ferroelectric SrBi$_2$Nb$_2$O$_9$ by r2SCAN meta-GGA → energy of formation -2.50 eV/atom
Ba3Mn2S6 (space group I4/mmm) by r²SCAN+rVV10 → energy of formation -1.77 eV/atom
K1 Nd1 O8 W2 (space group C2/m, No. 12) by r2SCAN meta-GGA → energy of formation -2.75 eV/atom
B19 MoRh by r2SCAN meta-GGA → energy of formation -0.19 eV/atom
Ag2CdSiS4 (space group I-42m) by r2SCAN meta-GGA → energy of formation -0.56 eV/atom
Cd1 Cu2 S2 Si1 Te2 (space group C2, No. 5) by r2SCAN meta-GGA → energy of formation -0.40 eV/atom
Mo1 O6 Sr3 (space group R-3, No. 148) by r2SCAN meta-GGA → energy of formation -2.85 eV/atom
Ba1 H1 I1 O1 (space group Pnma, No. 62) by r²SCAN+rVV10 → energy of formation -2.10 eV/atom